DFT results

the reaction NH* → H* + N* on Al/Ni-terminated NiAl(110) precovered with 7.5 Al(CH3) per nm², 0.94 nm² cell by r²SCAN+rVV10//rev-vdW-DF2 (remark: the same calculation in rev-vdW-DF2 missed its lab check on clean surfaces' barriers; the barrier may be too high, as the path starts above the reactants' lowest state; the surface itself rearranges; the layer rearranges into a higher form than its reference, and a lower one may exist) -> reverse barrier referenced to the products adsorbed separately 2.26 eV, ETS(covered) − ETS(clean), both relative to the gas phase 1.88 eV
amorphous oxide of Ga and Zn in the atomic ratio 1:2, Ga atom (bonded to 4 O at 1.86 to 1.92 Å), quenched sample no. 5, free of defects by r2SCAN meta-GGA (remark: such values missed their lab check; a learned potential made the glass) -> ⁷¹Ga NMR quadrupolar coupling parameter C_Q 22.7 MHz, EFG asymmetry parameter η 0.71
4H-SiC, C-Al pair (C_i–Al_Si), 4H polytype, charge +3, Cs symmetry, local vibrational mode: the 5th highest of 7 found about its light atoms, in a phonon gap by r2SCAN meta-GGA (remark: further local modes may be missing) -> fractional contribution to the mode kinetic energy from a C neighbour 2.12 Å away from the Al of the defect 0.41, fractional contribution of the defect's carbon atom to the kinetic energy of the mode 0.20, proportion of the vibrational mode's kinetic energy localised on one carbon atom 1.35 Å from the defect's carbon 0.11, fractional contribution of the defect's aluminum atom to the kinetic energy of the mode 0.06, mode KE fraction on one C at 1.87 Å from defect Al (higher of 2 values) 0.03, lesser of the fractional contributions to the mode kinetic energy from the 2 C neighbours 1.87 Å away from the Al of the defect 0.03
HfZrO4 (Pc), N on O's site, on the O site with 2 Hf + 1 Zr neighbours at a mean 2.11 Å, net spin 1 μB at charge +2 and 0 μB at charge +1, in a metastable form at charge +2 by HSE06 hybrid DFT (remark: such values missed their lab check) -> Franck–Condon shift dFC in charge state +2, from the geometry of charge state +1 1.35 eV, mean number of phonons emitted (Huang–Rhys factor) on relaxing in charge state +2 from the charge +1 geometry 36, ħΩ (charge +2, +2/+1 configuration coordinate) 33 meV, Franck–Condon shift dFC in charge state +1, from the geometry of charge state +2 1.40 eV, mean number of phonons emitted (Huang–Rhys factor) on relaxing in charge state +1 from the charge +2 geometry 35, ħΩ (charge +1, +2/+1 configuration coordinate) 35 meV
amorphous In-Ga oxide (In:Ga = 1:2), O atom (of a hydroxyl; neighbours Ga at 1.87 Å (which has 4 O), Ga at 1.96 Å (6 O); H at 0.976 Å; 0.98 Å from the defect) at interstitial H (charge +1; as a hydroxyl; nearest metals Ga at 2.4 Å, Ga at 2.5 Å, In at 3.0 Å, Ga at 3.2 Å and Ga at 3.3 Å) by r²SCAN ΔSCF (remark: a learned potential made the glass; includes a lasting rearrangement of the glass; without the cell's charged background, about 0.2 eV higher per unit of positive charge) -> O 1s core-level shift (CLS) from the mean O binding energy in the pristine film 1.57 eV
GaN(0001), with three Cl for every four top Ga atoms, reaction Ga(CH3COO)* + Cl* + CH3COOH(g) → Ga(CH3COO)2* + HCl(g) at a top Ga atom (originally bonded to 3 N and 2 Cl), 1.05 nm² cell by rev-vdW-DF2//r²SCAN+rVV10 (remark: not checked against measurements; a state may be metastable; the polar slab has an unscreened field) -> reaction energy for uptake of the ligand 2.99 eV
A-type La2O3, H-N pair (H_i–N_O), charge +1, spin 1/2, on the O site with 6 La at a mean 2.73 Å, about C1 symmetry, nucleus: O with 4 La at 2.39 to 2.49 Å and 1 H at 2.41 Å, 3.02 Å from the atom with the most spin by r²SCAN on HSE06 geometries (remark: this charge is never the stable one; in a test radical the isotropic part was over 25% off the all-electron value) -> ¹⁷O isotropic hyperfine coupling constant -6.26 MHz, ¹⁷O anisotropic HFCC A_aniso (A∥ = A_iso + 2A_aniso) -5.96 MHz
clean a-InGaZnO4 slab, In atom (bonded to O of the surface) of adsorbed InCp (with a ligand detached from its metal), adsorption density 0.86 nm⁻² by r²SCAN+rVV10 (remark: one small patch, and a learned potential made the glass; partly dissociated, with a bond stretched by over 18%) -> r(In_ads–O_surf) 2.21 Å, height above the topmost non-hydrogen atom of the adsorbate-free surface 0.5 Å
Ga vacancy near the GaN(0001)/Al2SiO5 interface, 0.8 Å into the GaN from interface 1, the Ga face, (0001), of GaN against Al2SiO5, at a site bonded to 3 N + 1 O, Fermi level at the VBM of GaN, against α-Ga by HISS (remark: one site in one model; a broken-symmetry spin state; a hybrid's energy for a metal is a doubtful reference; not checked against measurements) -> formation energy of the 0 charge state 7.47 eV
amorphous Ga-Zn oxide (Ga:Zn = 5:1), Ga atom (neighbours O at 1.88, 1.92, 1.93 and 1.98 Å; H at 1.66 Å; nearest metal Ga at 2.80 Å; 1.66 Å from the defect) at interstitial H (charge -1; as H on metal; nearest metals Ga at 1.7 Å, Ga at 1.9 Å, Ga at 2.7 Å, Ga at 3.3 Å and Ga at 3.4 Å) by HSE06 ΔSCF on r²SCAN geometries (remark: not checked against measurements; a learned potential made the glass; usually not the lowest form at this charge; without the cell's charged background, about 0.2 eV higher per unit of positive charge) -> Ga 2p core-level shift (CLS) from the mean Ga binding energy in the pristine film -0.31 eV
Al(CH3)3 adsorbed on Mo(110) precovered with 14.3 Al per nm², 1.12 nm² cell by rev-vdW-DF2 (remark: an adsorbed state may be short-lived) -> q_Bader(ads) -0.14 e, adsorption-induced work function change 0.08 eV, highest harmonic vibrational frequency of the adsorbate 3011 cm-1
AgSbP2Se6 monolayer isostructural with monolayer CuInP2S6, relaxed from a polar start, dipole down by r²SCAN+rVV10 (remark: this method missed its lab check; it has no polar well) -> mobile-ion displacement above the layer middle -0.003 Å